| Compound | Symmetry | Case | Theory | Remark | Result |
|---|---|---|---|---|---|
| ScGa2AlN4 | P2/m | - | r2SCAN | - | calculated band gap 1.87 eV |
| Ca2PdAuP2 | P-6m2 | - | SCAN | - | formation energy from the elements -1.12 eV atom⁻¹ |
| Ga3Al3P4As2 | P3m1 | - | PET-OMat-S (machine-learned potential) | - | K_0 73 GPa |
| WHfNbO6 | P1 | - | PBEsol | - | density of states within about 0.2 eV of the Fermi energy 0.447 states/eV per atom |
| ScAlGe | P-62m | - | OFR2 | - | formation energy from the elements -0.55 eV atom⁻¹ |
| Be3Mn3Se4Te2 | P3m1 | - | HISS | not the ground state | magnetization M 1.25 μB/atom |
| Ba2LaTaO6 | R-3 | biaxially strained by -2.4% in the (10-10) plane | HSE06 | - | calculated direct band gap 5.298 eV; elastic strain energy 10.01 meV/atom; mean in-plane stress σ_∥ (positive = tensile) -4.610 GPa |
| Ba4O3F | Pm-3m | - | SevenNet-0 (machine-learned potential) | without LO-TO splitting | highest Γ-point phonon frequency 190 cm^-1 |